Calculated properties

trigonal Pd2TlS3 (space group P-3m1, #164) / r2SCAN / main component Vzz of the EFG tensor at Tl -18.3 ×10²¹ V/m² / quadrupole asymmetry parameter for thallium 0.00 / main component Vzz of the EFG tensor at S -4.43 ×10²¹ V/m² / quadrupole asymmetry parameter for sulfur 0.32 / S quadrupolar coupling magnitude 7.44 MHz / S NQR frequency ν_NQR (highest line) 3.78 MHz
CH3NH3SnCl3 (space group Pm) / r2SCAN+rVV10 / main component Vzz of the EFG tensor at C 4.40 ×10²¹ V/m² / quadrupole asymmetry parameter for carbon 0.05
Y3Rh2IrIn3 (space group P-62m) / r2SCAN / main component Vzz of the EFG tensor at Y 1.52 ×10²¹ V/m² / quadrupole asymmetry parameter for yttrium 0.90 / main component Vzz of the EFG tensor at Rh 11.0 ×10²¹ V/m² / quadrupole asymmetry parameter for rhodium 0.00 / main component Vzz of the EFG tensor at In 3.01 ×10²¹ V/m² / quadrupole asymmetry parameter for indium 0.94
monoclinic Sn2Ti5 (space group C2/m, #12) / r2SCAN / main component Vzz of the EFG tensor at Sn 4.34 ×10²¹ V/m² / quadrupole asymmetry parameter for tin 0.51